## orthorhombic Sr$_2$CoSe$_4$ [Pnma]
DFT (r2SCAN) results
density ρ: 5.02 g/cm³
signed distance to the hull of all other phases (positive above): 208 meV atom⁻¹
cohesion energy: 3.93 eV per atom
total DOS at the Fermi energy: 0.32 per eV per atom